Computed values

amorphous SiO<sub>2</sub> slab carrying 4.1 F atoms per nm² of surface, etch step (*O)2SiF2 + HF(g) → (*O)SiF3 + *OH (HF breaking the Si-O back bond; once the site has reacted with 1 HF), 1.45 nm² slab cell, reaction at the Si with starting bonds of 1.56 and 1.57 Å to F and 1.60 and 1.60 Å to O, of which the 1.60 Å one is cleaved
functional: r2SCAN+rVV10
remark: one patch of a glass that a learned potential made; one site of one small amorphous model; the surface is metastable, as it has a lower form; charges from the smooth valence density
net charge of the gas-derived atoms at the transition state from Bader analysis: -0.08 e
net charge of the gas-derived atoms from Bader analysis of the adsorbed product state: -0.13 e

hydroxylated monoclinic ZrO2(-111), with 4.5 bridging OH per nm², C atom (in C4H11N2Zr; bonded to 3 H and N; one of 3 alike) of the adsorbed product of the step O-Zr(NMe2)3* → O-Zr(NMe2)(NMeCH2)* + HNMe2 (earlier: Zr(NMe2)4 binds at O-H and loses NMe2 as HNMe2), coverage 0.75 per nm²
functional: r2SCAN on r2SCAN+rVV10 geometries
remark: the product may have lower forms
ground-state partial charge on C from Bader analysis: 0.32 e
C Bader charge (core-hole state, incl. hole charge): -0.80 e
Bader electrons gained by the adsorbate upon core-hole creation (overestimates the charge transfer): 0.17
initial-state C 1s CLS range over like atoms (max − min): 0.42 eV